{"formula": "alpha-quartz SiO₂", "sg": "P3₂21, trigonal", "case": "defect pair of Ge replacing Si and interstitial Li, charge 0, spin 1/2, about C1 symmetry, nucleus: Ge with 4 O at 1.78 to 2.01 Å, part of the defect and with the most spin", "xc": "PBEsol on HSE06 geometries", "remark": "this charge is never the stable one", "⁷³Ge quadrupolar coupling constant [MHz]": -32.7, "atomic spin population (Voronoi partitioning) [electrons]": 0.430}
{"formula": "alpha-quartz GeO2", "sg": "P3121", "case": "Y on Ge's site, charge 0, spin 1/2, about C1 symmetry, nucleus: Ge with 4 O at 1.70 to 1.77 Å, 4.03 Å from the atom with the most spin", "xc": "HSE06 hybrid DFT", "remark": "a lower, rearranged state exists", "⁷³Ge quadrupolar coupling constant [MHz]": 32.2, "EFG asymmetry parameter η": 0.55, "atomic spin population (Voronoi partitioning) [electrons]": 0.000, "d-orbital spin population in the atom's PAW sphere [electrons]": 0.001}
{"formula": "C", "sg": "Fd-3m", "case": "Be on C's site next to Ge on C's site, charge -1, spin 1/2, about C3v symmetry, nucleus: Ge with 3 C at 1.80 Å and 1 Be at 1.88 Å, part of the defect and with the most spin", "xc": "HSE06 hybrid DFT", "⁷³Ge quadrupolar coupling constant [MHz]": 7.98, "EFG asymmetry parameter η": 0.00, "atomic spin population (Voronoi partitioning) [electrons]": 0.275, "s-orbital spin population in the atom's PAW sphere [electrons]": 0.082, "spin-up minus spin-down p occupation in the atom's PAW sphere [electrons]": 0.240}
{"formula": "AlN", "case": "defect pair of Ge replacing Al and Ge replacing Al, charge -1, spin 1/2, about Cs symmetry, nucleus: Ge with 4 N at 1.88 to 2.01 Å, part of the defect and with the most spin", "xc": "r2SCAN on HSE06 geometries", "remark": "this charge is never the stable one", "⁷³Ge quadrupolar coupling constant [MHz]": -33.6, "atomic spin population (Voronoi partitioning) [electrons]": 0.284}